Simulation summary

Bi8PdSi7O28 (space group #1); hybrid DFT (HSE06); calculated minimum direct band gap: 1.21 eV
Li2ZnSnS4 (space group #82); DD-r2SCANH with spin-orbit coupling; bandgap difference (lowest direct − fundamental, DD-r2SCANH): 0.00 eV
K3YSi2O7 (space group P63/mcm), (11-20) surface, on: cation; DFT (r2SCAN); E_ads(NH3) on a metal or metalloid ion: -1.26 eV
La3Ni6Si2 (space group #229), (110)-oriented surface; RPBE; ΔE_N (RPBE): -1.65 eV